formula; space group; case; method; surface energy γ [J m⁻²]
rhombohedral Pt2AuCu; R-3m; (11-20) slab, thickness t = 12.4 Å; EAM (force field); 1.92
matlockite-type BaFI; P4/nmm; (100) surface, 9.2 Å film; PBEsol; 0.36